hydroxylated α-cristobalite SiO₂(101) (single silanols, 4.9 OH/nm²), band of the bend of OH bonded to Si (mixed with the Si-O stretch of OH bonded to Si; the higher in wavenumber of 2 such; one mode per cell) at the reacting site after the step O-SiMe3* + ZrCl4 → O-ZrCl3* + SiMe3Cl (earlier: SiMe3(NMe2) binds at O-H and loses NMe2 as HNMe2), simulation cell of 1.6 nm² by rev-vdW-DF2 (remark: not checked against measurements; the product may have lower forms) → infrared band strength per cell for out-of-plane polarisation 35 km/mol